DFT results

According to HSE06 on r2SCAN geometries, a Zn atom (bonded to 5 O; to 4 O without the defect; 2.47 Å from the defect) at interstitial H (charge -1; as a hydroxyl; nearest metals Zn at 2.2 Å, Zn at 2.3 Å, Zn at 2.4 Å, Zn at 2.4 Å and Zn at 2.5 Å) in amorphous In-Zn oxide (In:Zn = 1:5) (remark: such values missed their lab check; a learned potential made the glass; metals trap two of the electrons, and in HSE06 such forms are almost never as stable as charge +1; includes a lasting rearrangement of the glass) has a ⁶⁷Zn C_Q of 18.0 MHz. At the HSE06 on r2SCAN geometries level, a Zn atom (bonded to 5 O; to 4 O without the defect; 2.71 Å from the defect) at interstitial H (charge -1; as a hydroxyl; nearest metals Zn at 2.2 Å, Zn at 2.4 Å, Zn at 2.5 Å, Zn at 2.5 Å and Zn at 2.6 Å) in a-InZnO (In:Zn = 1:3) (remark: such values missed their lab check; a learned potential made the glass; it may ionize in a larger cell; metals trap two of the electrons, and in HSE06 such forms are almost never as stable as charge +1) shows a ⁶⁷Zn C_Q of 16.5 MHz. According to HSE06 on r2SCAN geometries, a Zn atom (bonded to 4 O; 3.08 Å from the defect) at interstitial H (charge -1; as a hydroxyl; nearest metals Zn at 2.4 Å, Zn at 2.5 Å, Zn at 2.5 Å, Zn at 2.8 Å and Zn at 3.1 Å) in a-GaZnO (Ga:Zn = 1:5) (remark: such values missed their lab check; a learned potential made the glass; it may ionize in a larger cell; metals trap two of the electrons, and in HSE06 such forms are almost never as stable as charge +1) has a ⁶⁷Zn C_Q of 10.8 MHz. According to HSE06 on r2SCAN geometries, a Zn atom (bonded to 4 O at 1.92 to 2.11 Å) in a-GaZnO (Ga:Zn = 1:2) (defect-free quenched configuration #6) (remark: such values missed their lab check; a learned potential made the glass) has a ⁶⁷Zn C_Q of -20.3 MHz. According to r²SCAN, a Zn atom (bonded to 3 O; to 4 O without the defect; 1.81 Å from the defect) at an O vacancy with one H 2.9 Å away (charge -1; as H on metal; the missing O was bonded to 1 Ga and 2 Zn; the metals nearest to the vacant site are Ga at 1.5 Å, Zn at 1.7 Å, Zn at 1.8 Å, Zn at 2.7 Å and Ga at 3.3 Å) in In-Ga-Zn oxide (amorphous, 1:3:6 metal atomic ratio) (remark: such values missed their lab check; a learned potential made the glass; metals trap two of the electrons, and in HSE06 such forms are almost never as stable as charge +1) has a ⁶⁷Zn C_Q of -33.8 MHz and an asymmetry η_Q of the quadrupole coupling tensor of 0.77. According to LAK on r2SCAN geometries, a Zn atom (bonded to 4 O; 2.40 Å from the defect) at interstitial H (charge +1; as a hydroxyl; nearest metals Zn at 2.4 Å, Zn at 2.4 Å, Zn at 2.5 Å, In at 2.7 Å and Zn at 2.8 Å) in In-Ga-Zn oxide (amorphous, 1:1:2 metal atomic ratio) (remark: such values missed their lab check; a learned potential made the glass; includes a lasting rearrangement of the glass) has a ⁶⁷Zn C_Q of -19.9 MHz. At the r²SCAN level, a Zn atom (bonded to 4 O; 2.20 Å from the defect) at an O vacancy (charge +2; the missing O was bonded to 2 In and 2 Zn; nearest metals Zn at 2.2 Å, In at 2.2 Å, Zn at 2.6 Å, In at 2.6 Å and Ga at 3.3 Å) in amorphous In-Ga-Zn oxide (In:Ga:Zn = 5:1:6) (remark: such values missed their lab check; a learned potential made the glass) shows a ⁶⁷Zn C_Q of -25.6 MHz and an asymmetry η_Q of the quadrupole coupling tensor of 0.05. At the LAK on r2SCAN geometries level, a Zn atom (bonded to 5 O; 3.46 Å from the defect) at an O vacancy (charge 0; the missing O was bonded to 2 In and 1 Zn; nearest metals Zn at 1.3 Å, In at 2.1 Å, In at 2.2 Å, Ga at 2.9 Å and Ga at 3.0 Å) in In-Ga-Zn oxide (amorphous, 2:1:3 metal atomic ratio) (remark: such values missed their lab check; a learned potential made the glass) shows a ⁶⁷Zn C_Q of 17.3 MHz.